DFT results

Calculations on 6H-Ba3CaO9Ru2 with r2SCAN yield a highest spin moment in any atom-centred sphere of 1.41 μ_B and an altermagnetic stabilisation energy, min E_other − min E_AM of -22 meV per magnetic atom.